Computed values

Calculations on the gas-phase ion-pair formation e⁻ + YEt2(OH) → YEt2⁺ + OH⁻ + e⁻ with PBE0-D3(BJ)//ωB97X-D3(BJ) (remark: not checked against measurements) yield a thermochemical onset at 0 K of 8.89 eV.
Calculations on a surface Zn atom (bonded to 3 O, and to O of the adsorbate; level with the adsorbate-free surface's top heavy atom; Zn-O 1.93 to 2.07 Å, Zn-adsorbate O 1.94 Å) beside reacted HCOOH (split into CHO2 (on Zn) and H (on O)) on bare wurtzite ZnO(10-10) (coverage 0.75 per nm²) with r²SCAN on r²SCAN+rVV10 geometries (remark: other products may be lower) yield a Bader charge on Zn in the ground state of 1.31 e and a net Bader charge of the core-ionized zinc atom, core-hole charge included of 1.91 e.
Calculations on SiHCl3(ads) → SiCl3(ads) + H(ads) on iPr-amd-precovered (1.3 nm⁻²) Co/Si-terminated CoSi(100) (1.56 nm² cell, iPr-amd: N,N'-diisopropylacetamidinate) with harmonic transition-state theory on r²SCAN+rVV10//rev-vdW-DF2 (remark: the same calculation in rev-vdW-DF2 missed its lab check on clean surfaces' barriers; any barrier to entering the layer is left out; the slab's lower magnetic state isn't used; may be too fast, as any rise to the separated fragments isn't counted) yield a log10 γ (reaction probability per gas-phase collision with the surface, no blocking by the layer, 300 °C) of -2.5.
With r²SCAN+rVV10, we obtain for the reaction S-S + HBr → S-Br + H-S of one molecule with one S-S bond in GeS2 glass (at one 2.06 Å bond picked as typical, with the attacked S bonded to 2 S, and the leaving S to 1 S and 1 Ge at an angle of 96° to the bond, with the molecule beside it, before it reacts) (remark: a learned potential made the glass) an attacked sulfur to leaving sulfur distance of 2.07 Å, a distance between the attacked S and the Br of the molecule of 3.58 Å, a r(Br_mol···H_transferred) of 1.44 Å and a distance between the leaving S and the transferred H of 2.53 Å.
With r²SCAN, we obtain for a Ga atom (bonded to 4 O; 3.20 Å from the defect) at an O vacancy with two H 3.4 and 5.8 Å away (charge +2; as one H on metal and a hydroxyl; the missing O was bonded to 2 Ga and 1 Zn; the metals nearest to the vacant site are Ga at 1.7 Å, Ga at 2.0 Å, Zn at 2.2 Å, Ga at 3.3 Å and Zn at 3.4 Å) in amorphous GaZnO_x (Ga/Zn = 2/1) (remark: such values missed their lab check; a learned potential made the glass; includes a lasting rearrangement of the glass) a ⁷¹Ga quadrupolar coupling constant C_Q of 8.6 MHz and a η (EFG) of 0.85.
Calculations on the reaction Rh(CH2CHCH2)(CO)2* → Rh(CH2CCH2)(CO)2* + H* on Si-terminated MnP-type RhSi(011) (axes b < a < c) precovered with 12.6 H per nm² (cell cross-section 1.58 nm^2) with optB88-vdW//rev-vdW-DF2 (remark: the same calculation in rev-vdW-DF2 missed its lab check on clean surfaces' barriers; the layer rearranges into a higher form than its reference, and a lower one may exist; the barrier may be too low, as DFT didn't follow the whole path) yield an E_TS − E_IS, with the adsorbed reactant as initial state of 2.00 eV, a transition-state energy relative to the gas-phase reactant of 0.51 eV and a difference in gas-referenced transition-state energy between the covered and clean surfaces (covered − clean) of 1.43 eV.
With PBEsol on rescaled r²SCAN geometries, we obtain for the S interstitial (S_i) in molybdenum mononitride (Pnma) (S kicks out one N and occupies its site, H2S and H2 partial pressures of 1 bar each, neglecting compound formation) (remark: not checked against measurements; the defect's cell may have distorted, which slightly raises its energy; the small cell strains the interstitial, raising its energy) a common logarithm of the equilibrium S-to-host atom ratio in solid solution at 100 °C of -61.5, a common logarithm of the equilibrium S-to-host atom ratio in solid solution at 400 °C of -35.4 and a common logarithm of the equilibrium S-to-host atom ratio in solid solution at 800 °C of -23.2.
Calculations on the O–Ti complex (O_i–Ti_Hf) in ferroelectric orthorhombic hafnium oxide (charge -1, spin 1/2, about C1 symmetry, nucleus: Ti with 7 O at 1.86 to 2.44 Å, part of the defect, 2.96 Å from the atom with the most spin) with PBEsol on HSE06 geometries (remark: this charge is never the stable one; the electron may be partly the host's own) yield a local spin population from Voronoi analysis of -0.011 electrons.
Calculations on InSb (F-43m) with Be on 3.12% of the In sites (4.5×10²⁰ cm⁻³) (periodic array of neutral dopants, at the undoped r2SCAN+rVV10 lattice, no spin-orbit coupling) with TASK on r²SCAN geometries (remark: the same calculation in HSE06 missed its lab check) yield a blue shift of the absorption edge of 0.433 eV, a hole conductivity effective mass of 0.371 mₑ and a Drude plasma frequency of 1.29 eV.
With r²SCAN+rVV10, we obtain for the reaction AsH3(g) → AsH2* + H* (dissociative adsorption; AsH2 goes to the In atom and H to the As atom) at two bonded surface atoms (bare In and bare As) on bare GaAs(110) (periodic surface cell, 1.35 nm²) a r(As-In), bond formed, in the product geometry of 2.61 Å and a r(H-As), bond formed, in the product geometry of 1.51 Å.
With r²SCAN, we obtain for bcc W Σ5 (001) twist grain boundary containing Si (one segregated atom for every 1.00 nm² of boundary) (remark: this method missed its lab check) a segregation energy at the most stable site, relative to a substitutional site in bulk W (negative = favorable segregation) of -1.63 eV.
With PW6B95-D3(BJ)//ωB97X-D3(BJ), we obtain for the product complex of the vapor-phase ligand redistribution ReF6 + Al(CH3)2Cl → ReClF5 + Al(CH3)2F (spin doublet) (remark: not checked against measurements; strong spin-orbit coupling is left out) an enthalpy minus the summed enthalpies of the isolated reactants, all at 298 K of -76.6 kJ/mol.